Q: What does RPBE give for a supported cluster of 6 palladium atoms on bare β-Mo₂N(001) (no reaction with the surface) (remark: the same calculation in r2SCAN+rVV10 missed its lab check)?
A: The energy of the heaped or upright form less the flat-lying form is 0.92 eV.

Q: What does HISS + transition-state theory with a kT/h prefactor give for a regular O atom near the interface of amorphous Al2O3 on ZnO(11-20) (0.5 Å into the amorphous Al2O3 from interface 1, total charge +1, reaction: O-H → H on another O, sought towards the channel's middle) (remark: one path at one site in one model; not checked against measurements)?
A: The log10 of the ZPE-corrected forward rate constant in s⁻¹ at 125 °C is 9.0 and the log10 of the ZPE-corrected forward rate constant in s⁻¹ at 400 °C is 10.8.

Q: What does DFT-PBEsol give for interfacial Nb in the Cu(111)/Si₃N₄(0001) coincidence interface (beta polymorph of Si₃N₄) (interfacial solute density of one atom per 0.50 nm², 9:1 surface cells in coincidence at 0°, Si₃N₄ side strained by -0.3% and -0.3%) (remark: the same calculation in r2SCAN missed its lab check; an idealized interface, with no sites tried inside the Si3N4; the conductor would break within itself first; the fracture surfaces are metastable)?
A: The Rice-Wang embrittlement energy per solute atom, signed negative for embrittlers and positive for cohesion enhancers, solute ending up on the Cu fracture surface is 0.47 eV.

Task: estimate the transition-state theory on HSE06-D3(BJ)//r2SCAN+rVV10 result for the reaction [C2H3O2]* + HfCp(NMe2)3 → NMe2* + [C2H3O2]Hf(C5H5)(NMe2)2 (HfCp(NMe2)3 = (cyclopentadienyl)tris(dimethylamido)hafnium) at a full inhibitor layer of acetic acid (bound by AcOH + NH2* → C2H3O2* + NH3; 4.3 per nm²) on amorphous Si3N4 with 4.3 NH2 and 4.3 NH per nm² (1.16 nm² cell, gas at 10 Pa) (remark: not checked against measurements; a higher saddle may lie on the way; its edge-sharing tetrahedra may be unusually reactive; one patch of a glass that a learned potential made; the slab has a lower form; with estimated vibrations).
Answer: log10(net TOF / s⁻¹) at 150 °C, without competing reactions -35.6, log10(net TOF / s⁻¹) at 250 °C, without competing reactions -29.6 and log10(net TOF / s⁻¹) at 350 °C, without competing reactions -25.5